When the SnF2 + H channel of gas-phase SnHF2 dissociation is calculated with PBE0-D3(BJ)//ωB97X-D3(BJ) (remark: not checked against measurements), the BDE(0 K) is 0.82 eV.
We ran r2SCAN meta-GGA on an O atom (bonded to 1 Ga and 2 Zn; to 1 Ga and 3 Zn without the defect; 3.75 Å from the defect) at an O vacancy holding two H (charge 0; as two H on metals; the missing O was bonded to 1 Ga and 3 Zn; nearest metals Zn at 2.0 Å, Zn at 2.1 Å, Ga at 2.6 Å, Zn at 2.8 Å and Zn at 3.3 Å) in amorphous In-Ga-Zn-O (In:Ga:Zn = 1:3:6) (remark: such values missed their lab check; a learned potential made the glass) and found that its ¹⁷O quadrupole coupling constant (C_Q) is 4.99 MHz and its quadrupolar asymmetry is 0.25.